First-principles data

Compound & System & Method & Remark & log10[uptake rate on Ru(0001) / uptake rate on AlN] at 150 °C & log10[uptake rate on Ru(0001) / uptake rate on AlN] at 250 °C & log10[uptake rate on Ru(0001) / uptake rate on AlN] at 350 °C \\
\hline
pristine Ru(0001) vs. AlN(0001) (top Al layer capped with 75% NH$_{2}$ and 25% NH$_{3}$) & initial uptake of tricarbonyl(2,3-dimethylbutadiene)ruthenium with no inhibitor, gas-phase precursor at a pressure of 10 Pa & transition-state theory on rev-vdW-DF2//r2SCAN+rVV10 (no better than guessing on published processes) & this method missed its lab check on sticking probabilities; first steps on ideal surfaces, not a film's selectivity; this approach missed its lab check on selectivity; uptake on AlN may be too low; uptake on Ru(0001) may be too high & 20.1 & 17.0 & 14.8 \\